Computed values

crystal	case	theory	remark	result
amorphous In-Ga-O with In:Ga = 2:1	In atom (neighbours O at 2.09, 2.10, 2.11, 2.17 and 2.21 Å; nearest metal Ga at 3.07 Å; 2.34 Å from the defect) at an O vacancy (charge +1; the missing O was bonded to 4 In; nearest metals In at 1.9 Å, In at 2.1 Å, In at 2.3 Å, In at 2.5 Å and Ga at 3.4 Å)	HSE06 on r²SCAN geometries	not checked against measurements; a learned potential made the glass; it may ionize in a larger cell; this method's Ga and In couplings were 30 to 70% too small in two measured radicals; the isotropic part lacks core polarization; this form is never the stable one in HSE06	isotropic hyperfine constant A_iso of ¹¹⁵In 319 MHz; principal hyperfine parameter A_ii of ¹¹⁵In (smallest in magnitude) 307 MHz; ¹¹⁵In A-tensor principal value (middle by absolute value) 309 MHz; principal ¹¹⁵In hyperfine coupling constant of greatest magnitude 340 MHz
hydroxylated tetragonal SrTiO3(001), SrO-ended, with 3.3 OH that bridge two Sr and 3.3 lattice OH per nm²	surface Ti atom (bonded to 6 O; 3.5 Å below the surface's top heavy atom; one of 4 alike)	r²SCAN ΔSCF on r²SCAN+rVV10 geometries	its lab check passed, but had no case like this; the real surface's full reconstruction is left out; the surface is metastable, as it has a lower form; its calibration, in a metal, may not carry over; less sure for a transition metal in a compound	Ti 2p3/2 core ionization energy (vacuum-level reference, calibrated using one measured peak) 460.21 eV
gas-phase reaction HfCpCl3 + SiCl(OSiH3)3 → HfCl4 + Si(OSiH3)3(cyclo[CHCHCHCHCH])	second reactant: a molecular model of a chloride; surface modeled: silica	PW6B95-D3(BJ)//ωB97X-D3(BJ)	not checked against measurements	enthalpic barrier at 298 K from infinitely separated reactants along the singlet reaction path 172.8 kJ mol⁻¹
gaseous GeCl2	name: germanium dichloride	binary-encounter-Bethe (BEB) theory on Hartree-Fock orbitals with an ωB97M-V threshold	not checked against measurements	peak position of the electron-impact ionization cross section 65 eV
hydroxylated hexagonal La2O3(0001), with 10.0 OH per nm²	inhibitor layer of (dimethylamino)trimethylsilane (bound by SiMe3(NMe2) + H* → SiC3H9* + C2H7N), 1.20 nm² cell, 0.8 molecules per nm²	r²SCAN+rVV10	the slab has a lower form; this layer may not form	energy of the highest occupied electronic state of the slab with respect to the vacuum level -4.79 eV; conduction band minimum of the slab relative to vacuum -0.96 eV
the gas-phase dissociative ionization e⁻ + SiMe3(vinyl) → SiMe2(vinyl) + CH3⁺ + 2 e⁻	-	CCSD(T)//ωB97X-D3(BJ)	not checked against measurements	thermodynamic threshold energy at 0 K 13.67 eV
amorphous InGaZnO4 quenched at 3 K/ps	O atom (bonded to 2 In, 1 Ga and 1 Zn; 3.70 Å from the defect) at interstitial H (charge +1; as a hydroxyl; nearest metals Ga at 2.3 Å, In at 2.5 Å, In at 2.8 Å, In at 3.1 Å and Zn at 3.2 Å)	LAK on r²SCAN geometries	such values missed their lab check; a learned potential made the glass	¹⁷O quadrupole coupling C_Q (eQV_zz/h) -3.50 MHz
BCl3 on amorphous SiO2 bearing 4.1 nm⁻² F	coverage 0.69 per nm², reacted: split into BCl2 (on O) and Cl (on Si), 1 B-Cl bond opened	HSE06-D3//r²SCAN+rVV10	not checked against measurements; one small patch, and a learned potential made the glass; the surface is metastable, as it has a lower form; other products may be lower	ΔE_ads, reactive, from the gas phase (exothermic < 0) -1.39 eV
gas-phase reaction S(OMe)2 → SH(OMe) + HCHO	-	PBE0-D3(BJ)	-	magnitude of the imaginary vibrational frequency at the first-order saddle point 819 cm^-1; r‡(C···H), breaking 1.945 Å; r‡(S···O), breaking 1.616 Å; internuclear distance of the partially formed S-H bond in the activated complex 1.448 Å
0.5 ML O(3-fold hollow)/Mo(110)-(2×1)	surface Mo atom (bonded to O and 10 Mo, and to O of the adsorbate; 1.1 Å below the adsorbate-free surface's top heavy atom) beside the adsorbed product of the step MeOH → OMe* + H* (MeOH dissociates at a bond to H), adsorption density 0.89 nm⁻²	r²SCAN on r²SCAN+rVV10 geometries	the product may have lower forms	Bader charge on Mo in the ground state 0.62 e; atoms-in-molecules (AIM) charge on Mo with the core vacancy present and its charge counted 0.17 e
bare Si(100), with buckled dimers (p(2×2)) versus amorphous Si2N2O with 1.7 NH2, 3.4 OH and 3.4 NH per nm²	initial uptake of SiH4 with no inhibitor, precursor at 10 Pa	transition-state theory on rev-vdW-DF2//r²SCAN+rVV10 (no better than guessing on published processes)	this method missed its lab check on sticking probabilities; first steps on ideal surfaces, not a film's selectivity; one patch of a glass that a learned potential made; the limits are for a further step that takes 1 s or no time; the slab has a lower form; this approach missed its lab check on selectivity	lower bound for the base-10 logarithm of the ratio of uptake rates on clean, unterminated Si versus Si2N2O at 600 °C 4.9; upper limit of log10 selectivity (ratio of uptake rates) for bare Si over Si2N2O at 600 °C 6.4
CN/NbSi2(10-12) adlayer system with Si termination	supercell area of 1.53 nm²	optB88-vdW//rev-vdW-DF2	not checked against measurements; lies above a mixture of thinner and denser layers in rev-vdW-DF2	ΔE_f per adsorbate at θ = 7.8 nm⁻² (ref. CH4(g), NH3(g), H2(g)) 2.28 eV